First-principles data

According to LAK on r2SCAN geometries, an O atom (bonded to 1 In and 2 Ga at 1.83 to 2.11 Å) in amorphous InGaZnO_x (In/Ga/Zn molar ratio 2/3/1) (non-defective cell, melt-quench realization 6) (remark: such values missed their lab check; a learned potential made the glass) has a ¹⁷O C_Q of 4.69 MHz. According to HISS, a Si dangling bond (backed by three Si, a centre of the Pb family) with added O near the interface of SiO2 on Si0.75Ge0.25(110) strained to the silicon lattice (0.8 angstroms inside the Si0.75Ge0.25 from interface 2) (remark: one site in one model; the site was built around H, so may be tight; a lower structure may be missing; the passivant also bonds to other atoms; the defect moves or rebonds away from this site; not checked against measurements) has a passivation reaction energy relative to O2 molecules, with the Fermi level at Si0.75Ge0.25 midgap (negative if exothermic) of -3.29 eV and a passivation reaction energy (negative if exothermic) from H2O, releasing H2 (Fermi level at mid-gap of Si0.75Ge0.25) of -0.53 eV. At the HISS level, the point defect Rh_{Ga} in beta-Ga2O3 (Ga site, CN = 6 (O), d_avg = 2.00 Å, M = 1 μB (q = +1), 0 μB (q = 0)) (remark: such values missed their lab check) shows an emission bandwidth at 0 K for electron capture by a center of charge +1 of 0.55 eV. At the r2SCAN+rVV10 with PBEsol's Born charges and ε∞ level, rutile TiO2 with 1 Lu for Ti and 1 F for O in 16 formula units (lowest arrangement found, stress-free, space group Cm, the ideal rutile cell's axes a ≤ b, single domain at 0 K and fixed strain) (remark: this method missed its lab check; the rutile cell can't hold a distortion that may lower it; a very soft mode makes the permittivity uncertain along one axis; functionals disagree over twofold along one direction; the cell is polar, so this may be a frozen ferroelectric's response; undoped rutile TiO2 comes out much too soft) shows a mean zero-frequency dielectric permittivity ε(0) of 560, a static ε_r (E ∥ a) of 342, an ε_b(0) of 342 and a zero-frequency relative permittivity for E ∥ c of 1010. According to RPBE + harmonic transition-state theory on rescaled rev-vdW-DF2 geometries and vibrations, H diffusion into the stepped Rh(211) surface (most weakly bound H of a 15.5 atoms/nm² adlayer (11 per cell), others left on the surface, from its most stable surface site to the most stable site up to 2.15 Å deep, no tunneling) (remark: not checked against measurements) has a base-10 logarithm of the rate constant in s⁻¹ at 200 °C of 5.9, a base-10 logarithm of the rate constant in s⁻¹ at 300 °C of 7.1 and a base-10 logarithm of the rate constant in s⁻¹ at 400 °C of 8.0. At the DFT (r2SCAN) level, the (Al_{Si}–Si_{N}) defect complex in β-Si3N4 (N site surrounded by 3 Si atoms averaging 1.73 Å away, m_tot(q = 0) = 0 μB, m_tot(q = -1) = 1 μB, q = -1 not in its ground-state configuration) (remark: one charge is never the lowest (negative U); the pair isn't bound at some charges; such energies were too low in their lab check) shows a vertical emission energy for radiative electron capture at charge state 0 of 0.10 eV, a vertical absorption energy for exciting an electron from the defect at charge -1 to the conduction band of 2.61 eV, a vertical emission energy for radiative capture of a hole by the defect in charge state -1 of 2.38 eV and an optical ionization energy (vertical) for hole detrapping from charge 0 of 4.89 eV. According to LAK on r2SCAN geometries, a Ga atom (bonded to 5 O; 3.02 Å from the defect) at an O vacancy (charge +2; the missing O was bonded to 2 In and 1 Ga; nearest metals In at 2.1 Å, In at 2.7 Å, Ga at 3.0 Å, Ga at 3.0 Å and Ga at 3.2 Å) in amorphous In-Ga oxide (In:Ga = 1:1) (remark: such values missed their lab check; a learned potential made the glass; includes a lasting rearrangement of the glass) has a C_Q (e²qQ/h) of ⁷¹Ga of 17.0 MHz. According to r2SCAN on HSE06 geometries, the (Al_{La}–V_{O}) defect complex in hexagonal La2O3 (charge -2, spin 1, on the O site with 4 La at a mean 2.39 Å, about C1 symmetry, nucleus: O with 4 La at 2.32 to 2.43 Å, 4.65 Å from the atom with the most spin, mean of 2 alike) (remark: the ground state is unsure; probably depends on the cell's size) has a nuclear quadrupole coupling constant of ¹⁷O of 0.98 MHz and a spin-up minus spin-down electron count in the atom's Voronoi cell of 0.076 electrons. According to r2SCAN with semicore states, an O atom (bonded to 4 In at 2.14 to 2.43 Å) in amorphous InGaZnO_x (In/Ga/Zn molar ratio 10/1/1) (non-defective cell, melt-quench realization 5) (remark: such values missed their lab check; a learned potential made the glass) has a ¹⁷O C_Q of -2.09 MHz. At the DFT (r2SCAN) level, an O atom (bonded to 4 Zn; 2.84 Å from the defect) at an O vacancy holding one H (charge +1; as H on metal; the missing O was bonded to 3 In and 1 Zn; nearest metals In at 2.0 Å, Zn at 2.2 Å, In at 2.2 Å, In at 2.7 Å and Zn at 3.3 Å) in amorphous oxide of In and Zn in the atomic ratio 2:1 (remark: not checked against measurements; a learned potential made the glass; without the cell's charged background, about 0.2 eV higher per unit of positive charge; with the core hole its sign may differ) shows an initial-state O 1s core-level shift (CLS) from the mean O binding energy in the defect-free film of -0.19 eV and a change in the atom's initial-state O 1s binding energy on introducing the defect of 0.19 eV. At the optB88-vdW//rev-vdW-DF2 level, the reaction Al(CH3)Cl2* → Al(CH3)Cl* + Cl* on Al-terminated NiAl(100) (remark: this method puts whole depositions too far uphill) shows a reaction energy relative to isolated adsorbed species, without coadsorbate interactions of 0.05 eV. According to r2SCAN+rVV10, hexafluorobutadiene adsorbed on Si0.5Ge0.5(100)-(2×1), with one Cl on each dimer atom (associative (non-dissociative) adsorption at 0.82 nm⁻²) (remark: one random arrangement of the alloy) has a shortest adsorbate-surface C(ads)···Cl(surf) contact (non-bonded) of 3.31 angstrom. At the DFT (r2SCAN) level, Al substituting for Si at the (114)[1-10] symmetric tilt grain boundary in C11b WSi2 (one solute atom per 0.82 nm²) (remark: not checked against measurements) shows an E_seg,min (from a substitutional site in bulk WSi2, negative if bound) of 0.05 eV. At the DFT (r2SCAN) level, a Zn atom (bonded to 4 O; 2.58 Å from the defect) at interstitial H (charge +1; as a hydroxyl; nearest metals Zn at 2.6 Å, In at 2.6 Å, In at 2.7 Å, Zn at 2.9 Å and Ga at 3.2 Å) in amorphous InGaZnO4 cooled from the melt at 270 K/ps (remark: not checked against measurements; a learned potential made the glass; includes a lasting rearrangement of the glass; without the cell's charged background, about 0.2 eV higher per unit of positive charge; with the core hole its sign may differ) shows an initial-state Zn 1s core-level shift (CLS) from the mean Zn binding energy in the defect-free film of 0.20 eV and a change in the atom's initial-state Zn 1s binding energy on introducing the defect of 0.13 eV. According to HSE06 on r2SCAN geometries, an O atom (neighbours Ga at 1.79 Å (which has 3 O), Zn at 1.91 Å (4 O), In at 2.15 Å (5 O); 2.91 Å from the defect) at an O vacancy with one H 3.8 Å away (charge 0; as H on metal; the missing O was bonded to 2 In and 1 Zn; the metals nearest to the vacant site are Zn at 1.6 Å, Ga at 1.8 Å, Zn at 2.2 Å, Zn at 3.1 Å and In at 3.1 Å) in amorphous In-Ga-Zn oxide (In:Ga:Zn = 2:1:2) (remark: a learned potential made the glass; this form is never the stable one in HSE06) has a s-orbital spin population in the atom's PAW sphere of 0.005 electrons and a p-projected spin density integrated over the atomic PAW sphere of 0.061 electrons. At the r2SCAN on HSE06 geometries level, Sr on Hf's site next to Sr on Hf's site in HfZrO4 (Pc) (polar orthorhombic phase, Hf and Zr in alternate (001) planes, charge -1, spin 1/2, about C1 symmetry, nucleus: Sr with 8 O at 2.34 to 3.08 Å, part of the defect, 3.51 Å from the atom with the most spin) (remark: this charge is never the stable one; the isotropic part lacks core polarization) shows an isotropic ⁸⁷Sr hyperfine coupling constant of -0.16 MHz and a b(⁸⁷Sr) (hyperfine convention A∥ = a + 2b) of -0.08 MHz. At the r2SCAN+rVV10 level, the ligand transfer F* + SiHCl(CH3)2 → Cl* + SiHF(CH3)2, which hands Cl to a top Al atom (originally bonded to 5 F) on α-AlF3 (11-20) surface (cell area 1.39 nm²) (remark: not checked against measurements) shows an initial-state adsorption energy E_ads (negative values indicate binding) of -1.05 eV and a reaction energy to the adsorbed products, referenced to the separated reactants, excluding desorption of -0.73 eV. At the G0W0@ωB97X-D3(BJ)//ωB97X-D3(BJ) level, gaseous SnF4(NMe3) (name: tetrafluoro(trimethylamine)tin) (remark: not checked against measurements) shows an E_B of occupied level 8 (numbered from the HOMO, degenerate levels grouped) of 14.9 eV, an E_B of occupied level 9 (numbered from the HOMO, degenerate levels grouped) of 15.1 eV, an E_B of occupied level 10 (numbered from the HOMO, degenerate levels grouped) of 15.5 eV, an E_B of occupied level 11 (numbered from the HOMO, degenerate levels grouped) of 16.0 eV, an E_B of occupied level 12 (numbered from the HOMO, degenerate levels grouped) of 17.6 eV and an E_B of occupied level 13 (numbered from the HOMO, degenerate levels grouped) of 17.6 eV. At the rev-vdW-DF2 level, the band of the antisymmetric Ir-C stretch of CH bonded to two C and Ir (mixed with the rock of CH2 bonded to two C; the lower in wavenumber of 2 such; one mode per cell) at the reacting site after the step O-H* + Ir(EtCp)(cod) → O-Ir(cod)* + EtCpH (cod = 1,5-cyclooctadiene) on α-cristobalite SiO2(101) surface with 4.9 single silanol groups per nm² (simulation cell of 1.6 nm²) (remark: the product may have lower forms) shows a mean bond length ⟨r⟩ of the stretching bonds of 2.085 angstrom. At the B3LYP-D4/C-PCM level, the first transition state in the aqueous cleavage of the Mo-N bond of MoO2(OH)-NHMoO2OH (a cluster model of the oxidised surface of a nitride of Mo) by H2O2 (keeping its O-O bond) (3 further explicit waters, etchant at 1 mol/L, a path on which the metal first binds the new group; at this point: Mo-O forms) shows a Mo–N distance to the leaving group of 2.092 angstrom, an imaginary frequency (absolute value) of 87 1/cm, an interatomic distance r(Mo-O) for the developing bond of 3.139 angstrom and an angle between the incoming and leaving groups at the reaction center of 69 °. At the rev-vdW-DF2 level, CH3CHNH adsorbed on Pt(111) (remark: this method missed its lab check) shows an energy of adsorption (negative = exothermic) of -1.49 eV and an energy of formation from CH4(g), NH3(g) and H2(g) of 1.23 eV. According to DFT (r2SCAN), grain boundary diffusion of Hf along the Σ5 (210)[001] symmetric tilt grain boundary in fcc Ir (remark: this method missed its lab check; may depend on the cell's width) has a minimum activation energy over directions, referenced to bulk diffusion of -1.15 eV and a minimum Q_gb plus segregation energy, relative to lattice diffusion of -1.93 eV. At the PBE0-D3(BJ)/SMD//B3LYP-D4 level, Ga–N bond cleavage in GaF2(H2O)-NHGa(OH)2(H2O) (a cluster model of GaN) by F⁻ in aqueous solution (3 extra explicit H2O, [etchant] = 1 M, incoming ligand coordinates to the metal first) (remark: this method missed its lab check; the metal has fewer neighbors than in many solids, so may react far more easily than its film; the metal may hold too few waters; ωB97M-V's barriers on metals are below measured ones; forms with a further bridge, which can be much lower, were left out) shows a maximum Gibbs energy rise from the reactants or any minimum to a later transition state at 25 °C of 49.0 kJ/mol and a log10 of the Eyring rate constant per bond (s⁻¹) at 25 °C and 1 M etchant of 4.2. At the ωB97M-V/C-PCM//B3LYP-D4 level, the aqueous cleavage of the Si-O bond of Si(OH)3-OSO2OH (a cluster model of SiO2 in sulfuric acid) by H2PO4⁻ (3 added explicit waters, c(etchant) = 1 mol/L, along the associative path) (remark: this method missed its lab check) shows a relative Gibbs energy of the pre-reactive complex (25 °C, separated reactants as zero) of -69.8 kJ/mol, a Gibbs energy of activation Δ‡G for TS1 measured from the isolated reactants (formation of the Si-O bond, 25 °C) of -46.8 kJ/mol, a free energy of the adduct intermediate relative to the isolated reactants at 25 °C of -60.4 kJ/mol, a ΔG of TS2 vs. separated reactants (Si–O cleavage, 25 °C) of -36.8 kJ/mol and a relative Gibbs energy of the post-reaction complex (25 °C, separated reactants as zero) of -98.3 kJ/mol. At the HSE06 on r2SCAN geometries level, 4H-SiC:Cd (P63mc, [Cd] = 3.0×10²¹ cm⁻³, 6.25% of Si sites) (neutral dopants periodically arranged on hexagonal sites (4 C neighbors, symmetry 3m), undoped lattice constants from r2SCAN, SOC omitted) (remark: not checked against measurements; another form is close in energy, and other methods may prefer it; the valence band edge is ill-defined) shows a calculated lowest majority-spin in-gap impurity band centre, E − E_VBM of 0.31 eV, a calculated lower band edge of the lowest impurity band in the majority-spin channel inside the gap, above the valence-band top of -0.05 eV, a calculated top of the lowest majority-spin impurity band in the gap above the valence band edge of 1.31 eV, an occupied fraction of the lowest majority-spin defect band in the energy gap of 89 %, a Cd weight of the lowest majority-spin impurity band in the band gap of 20 % and a share on Cd's neighbours of the lowest majority-spin impurity band in the gap of 45 %. According to BEEF-vdW on rescaled rev-vdW-DF2 geometries, Sc in place of one Si atom in the top plane of the Ru/Si-terminated CsCl-type RuSi(110) surface (remark: the same calculation in rev-vdW-DF2 missed its lab check on pure metals) has a substitutional energy of Sc at the Si site (μ_Sc and μ_Si from the pure solids) of -0.98 eV and a solute segregation energy (zero at the corresponding site 4.2 Å deep, negative where this site is more stable) of -0.21 eV. At the TASK level, a Ga dangling bond (backed by two As and one O) with added O near the interface of Al2O3 on cation-terminated In0.5Ga0.5As(001) (0.4 Å into the In0.5Ga0.5As from interface 1, the upper cation-terminated (001) face of In0.5Ga0.5As against Al2O3) (remark: one site in one model; one charge is only metastable; a lower structure may be missing; the passivant also bonds to other atoms; includes a wider rearrangement of the stack; the same calculation in HSE06 missed its lab check) shows a thermodynamic charge-state transition energy (+1/-1) from the valence band top of In0.5Ga0.5As of -0.07 eV and a thermodynamic charge-state transition energy (0/-1) from the valence band top of In0.5Ga0.5As of -0.31 eV. At the rev-vdW-DF2 level, an ordered monolayer of the carboxylic acid C9H18O2 (R-COOH → RCOO* + ½ H2, R = octyl) on bare (100) surface of ZrN (surface density 3.82 molecules per nm², 2 in each cell) (remark: not checked against measurements) shows a monolayer formation energy per molecule from the uncoated substrate and the vapor (negative values favorable) of -3.50 eV, a reaction energy per unit area relative to the uncoated surface and gas-phase molecules (negative = favorable) of -13.4 eV/nm² and a φ (uncoated substrate) of 2.73 eV. At the RPBE level, S grain-boundary diffusion in the (11-22)[1-100] symmetric tilt GB of HCP Ru (remark: the same calculation in r2SCAN missed its lab check) shows an E_seg relative to the most stable bulk Ru site (negative = bound) of -0.82 eV. According to HSE06 at r2SCAN's lattice, the (Sc_{Ga}–N_{i}) defect complex in GaN (q = +2, point group Cs) has a N–N bond length at the defect of 1.167 angstrom. According to r2SCAN+rVV10, a bilayer of GaSe-type Ga2SSe (S-Ga-Ga-Se from the bottom) on PtSe2 with its upper layer shifted 1/6 of the cell's long diagonal from AbC CaaC stacking (A/B/C positions listed from the lowest plane, anions capitalized, commensurate cell from straining to a common lattice, AbC AbbA is at 1/3) (remark: not checked against measurements) has an energy relative to AbC AbbA stacking of 47.57 meV per unit cell, an interlayer separation measured between the facing planes of atoms of 3.560 angstrom and an electrostatic potential offset between vacuum plateaus (top minus bottom) of 302.8 mV. At the r2SCAN+rVV10 level, 2H-stacked WSe2 (P63/mmc) in which carbon substitutes for 2.08% of the selenium atoms (impurity density 6.7×10²⁰ cm⁻³) (layered bulk crystal, periodically repeated neutral dopants, lattice parameters fixed at the undoped r2SCAN+rVV10 values) (remark: not checked against measurements) shows a mean Δa/a_0 (free cell) of -0.099 %, a lattice strain Δc/c₀ at zero stress of -0.136 %, a fractional change in lattice spacing normal to c if the supercell were relaxed of -0.081 %, a Δa/a per unit doping concentration of -1.48 Å³ and a calculated band gap change due to dopant-induced lattice strain alone of -0.006 eV.